Computed values

r²SCAN predicts that the (10$\bar{1}$0) facet of Lu$_4$IrCuZn$_2$ [R$\bar{3}$m, No. 166] (slab thickness = 6.9 Å) has an average distance from each atom to its closest neighbor of 2.806 Å, a geometric slab thickness excluding atomic radii of 5.822 Å and a smallest interatomic separation of 2.659 Å.

r²SCAN predicts that the (10$\bar{1}$0) facet of hexagonal Laves phase CaMg$_2$ (slab thickness = 10.8 Å) has an average distance from each atom to its closest neighbor of 3.228 Å, a geometric slab thickness excluding atomic radii of 9.086 Å and a smallest interatomic separation of 3.062 Å.

GGA-PBEsol gives the (110) facet of DyNiSb [F$\bar{4}$3m, No. 216] (slab thickness = 4.4 Å) an average distance from each atom to its closest neighbor of 2.525 Å, a geometric slab thickness excluding atomic radii of 2.437 Å and a smallest interatomic separation of 2.500 Å.

GGA-PBE gives the (11$\bar{2}$0) facet of WAlN$_2$ [P3m1, No. 156] (slab thickness = 9.0 Å) an average distance from each atom to its closest neighbor of 1.892 Å, a geometric slab thickness excluding atomic radii of 7.745 Å and a smallest interatomic separation of 1.830 Å.